DFT results

## rutile SnO2 (P42/mnm), In on Sn's site, charge 0, spin 1/2, about Cs symmetry, nucleus: Sn with 6 O at 2.06 to 2.08 Å, 4.78 Å from the atom with the most spin, mean of 2 alike
r2SCAN on HSE06 geometries results
remark: the isotropic part lacks core polarization
isotropic ¹¹⁹Sn hyperfine coupling constant A_iso: 28.3 MHz
anisotropic ¹¹⁹Sn hyperfine coupling constant b (A∥ = a + 2b): -0.37 MHz